crystal & space group & case & method & result \\
\hline
half-Heusler MnCoSb & F-43m & (331) surface & r²SCAN & surface energy γ 1.44 J/m² \\
CoOs$_7$ & P$\bar{6}$m2, hexagonal & - & r²SCAN & highest magnetic moment on any atom 0.86 Bohr magnetons; saturation magnetic polarisation J$_s$ 0.00 T; modulus of the electron spin polarization P(E$_F$) 0.00 %; E(lowest non-FM order) − E(FM) -7 meV per magnetic atom \\
W$_2$O$_3$(PO$_4$)$_2$ & Pnma, orthorhombic & - & r²SCAN & mean atomic volume 13.2 Å³/atom \\
K$_2$MgTe$_2$ & Ibam, orthorhombic & - & r²SCAN & modulus of rigidity 8 GPa; elastic modulus 20 GPa \\
NiCu$_2$Zn(100) slab & P4/mmm, tetragonal & spin-unpolarized & r²SCAN & surface energy γ 1.92 J/m² \\
bixbyite vanadium sesquioxide & - & - & HSE06 & net magnetization 0.00 μB/atom \\
BiAlTeO$_6$ & P312, trigonal & - & r²SCAN & heat of formation -1.83 eV per atom \\
Ca$_2$HfO$_4$ & Pbca, orthorhombic & - & r²SCAN & heat of formation -3.49 eV per atom \\
NbAsTe & Immm, orthorhombic & - & r²SCAN & net magnetization 0.00 μB/atom \\
Ba2Zr3VF20 & P1 & - & r²SCAN & modulus of rigidity 18 GPa; elastic modulus 47 GPa \\
Cd$_5$TeSe$_4$(11$\bar{2}$0) slab & P3m1, trigonal & - & r2SCAN+rVV10 & IP 5.74 eV \\
Sr$_4$ZrTi$_3$O$_{12}$ & Pmmm, orthorhombic & - & HSE06 & computed band-gap energy 3.58 eV \\
Mg$_4$TeSe$_3$ & Pmn2$_1$, orthorhombic & - & r²SCAN & D$_{calc}$ 3.42 g cm⁻³; signed distance to the hull of all other phases (positive above) 8 meV atom⁻¹; energy of cohesion 3.45 eV per atom \\
La$_4$NiO$_8$(021) slab & Cmmm, orthorhombic & spin-unpolarized & r2SCAN+U+rVV10 & IP 3.92 eV \\
ScMg$_2$Pt & Cmcm, orthorhombic & - & r²SCAN & heat of formation -0.70 eV per atom \\
SrHf$_{15}$Ti$_{16}$Al$_{16}$ & P$\bar{3}$m1, trigonal & - & r²SCAN & net magnetization 0.00 μB/atom \\